formula & symmetry & theory & result \\
\hline
BaNiSe$_3$ & P6$_3$/mmc, #194 & PBEsol+DMFT & highest long-lived on-site d-electron moment in the paramagnetic (PM) phase 0.138 μ_B; maximum equal-time d-shell moment 0.979 μ_B; quasiparticle mass enhancement 1/Z 1.135 \\
ZrTi$_2$Pt$_3$Si$_3$ & P3m1, #156 & PBEsol+DMFT & highest long-lived on-site d-electron moment in the paramagnetic (PM) phase 0.063 μ_B; maximum equal-time d-shell moment 1.572 μ_B \\